We ran DFT-r2SCAN on tetragonal Ru2GeSi (No. 123) and found that its EFG Vzz (Ru) is 0.70 ×10²¹ V/m², its EFG asymmetry (Ru) is 0.85, its magnitude of e²qQ/h at the Ru site is 7.75 MHz, its highest nuclear quadrupole resonance frequency of ruthenium is 2.10 MHz, its EFG Vzz (Ge) is -0.40 ×10²¹ V/m² and its EFG asymmetry (Ge) is 0.00.

We ran DFT-r2SCAN on hexagonal Al3CoMg3Ge2 (No. 189) and found that its Co–Al nearest-neighbor distance is 2.43 angstrom, its Mg–Co nearest-neighbor distance is 2.67 angstrom and its Al–Ge nearest-neighbor distance is 2.72 angstrom.

When triclinic (NH4)2Nd2(CO3)(C2O4)3·2H2O (No. 2) is calculated with r²SCAN+rVV10, the number of 2p electrons per nitrogen atom in filled states is 4.2, the barycentre of the filled part of the N 2p band referenced to the valence band edge Ev is -7.38 eV, the number of 1s electrons per hydrogen atom in filled states is 0.4, the barycentre of the filled part of the H 1s band referenced to the valence band edge Ev is -7.42 eV, the number of 5d electrons per neodymium atom in filled states is 1.2 and the barycentre of the filled part of the Nd 5d band referenced to the valence band edge Ev is -3.86 eV.

When Li2Mg3MnO6 (C2/m) is calculated with r²SCAN+SOC, the magnetic anisotropy energy density is 0.0086 MJ/m³, the magnetocrystalline anisotropy energy is 0.0056 meV per magnetic atom and the total spin magnetisation (μ₀M_spin) is 0.33 T.

We ran r²SCAN+U shifted to the HSE06 gap on SrTiF5 (P21/c) and found that its long-wavelength refractive index is 1.52, its electronic part of the relative permittivity (εel) is 2.31, its refractive index at a wavelength of 589 nm is 1.53, its long-wavelength Δn is 0.031, its birefringence (λ = 589 nm) is 0.032 and its Abbe value is 70.

We ran DFT-r2SCAN on orthorhombic GaAu2Ca2 (No. 71) and found that its theoretical band gap is 0.00 eV.

We ran DFT-r2SCAN on orthorhombic FeV2B2 (No. 71) and found that its mean Bader atomic volume of vanadium is 8.9 Å3, its mean Bader atomic volume of iron is 10.9 Å3 and its mean Bader atomic volume of boron is 9.1 Å3.

We ran DFT-HSE06 on rhombohedral Fe2Cr3Si2 (No. 160) and found that its theoretical band gap is 0.00 eV.

When Ag3Sn4 (C2/m) is calculated with DFT-r2SCAN, the reflectance (λ = 450 nm) is 76 %, the reflectance (λ = 550 nm) is 80 %, the reflectance (λ = 633 nm) is 81 % and the reflectance (λ = 650 nm) is 81 %.

When orthorhombic Ta2ZrC2 (No. 71) is calculated with DFT-r2SCAN, the reflectance (λ = 450 nm) is 48 %, the reflectance (λ = 550 nm) is 46 %, the reflectance (λ = 633 nm) is 46 % and the reflectance (λ = 650 nm) is 46 %.

We ran r²SCAN+U+rVV10 on monoclinic Ni2SrTe3O8Cl2 (No. 14) and found that its effective hole mass for density of states calculations is 5.8 mₑ, its effective density of states in the valence band at room temperature is 3.5e+20 cm⁻³ and its energy separation to the next valence band of the same spin is 0.00 eV.

When triclinic Bi2La4O9 (No. 1) is calculated with DFT-r2SCAN, the shear modulus is 24.0 GPa, the Young's modulus is 63.2 GPa, the Poisson's ratio is 0.32, the ρ is 6.22 g/cm³, the modulus of hydrostatic compression is 54.9 GPa and the A^U is 1.3.